DFT results

orthorhombic Sr2MnHfS5 (Cmc21, no. 36) by DFT-r2SCAN -> calculated hydrostatic deformation potential of the lowest direct gap (dE/d ln V) 4.60 eV, volume dependence of the magnetic moment, ∂ln m/∂ln V 0.12, modulus of hydrostatic compression 41.7 GPa
rhombohedral Zn2InCr3S8 (R-3m, no. 166) by DFT-r2SCAN -> calculated hydrostatic deformation potential of the lowest direct gap (dE/d ln V) 2.40 eV, volume dependence of the magnetic moment, ∂ln m/∂ln V 0.40, modulus of hydrostatic compression 89.5 GPa
Cd2V2O7 (P-1) by DFT-r2SCAN -> calculated hydrostatic deformation potential of the lowest direct gap (dE/d ln V) -1.24 eV, modulus of hydrostatic compression 109 GPa
rhombohedral ordered Mg0.5Hg0.5O (R-3m, no. 166) by DFT-r2SCAN -> calculated hydrostatic deformation potential of the lowest direct gap (dE/d ln V) 1.98 eV, modulus of hydrostatic compression 96.7 GPa
YCuSnTe3 (Cmcm) by r2SCAN+rVV10 -> calculated hydrostatic deformation potential of the lowest direct gap (dE/d ln V) -0.23 eV, modulus of hydrostatic compression 45.8 GPa
GaSb3Se6 (Cmc21) by r2SCAN+rVV10 -> calculated hydrostatic deformation potential of the lowest direct gap (dE/d ln V) 1.32 eV, modulus of hydrostatic compression 18.6 GPa
monoclinic Sr2SnS3 (C2/c, no. 15) by r2SCAN+rVV10 -> calculated hydrostatic deformation potential of the lowest direct gap (dE/d ln V) 3.29 eV, modulus of hydrostatic compression 51.0 GPa
cubic AgGaCr4S8 (F-43m, no. 216) by DFT-r2SCAN -> calculated hydrostatic deformation potential of the lowest direct gap (dE/d ln V) 0.83 eV, volume dependence of the magnetic moment, ∂ln m/∂ln V 0.41, modulus of hydrostatic compression 90.9 GPa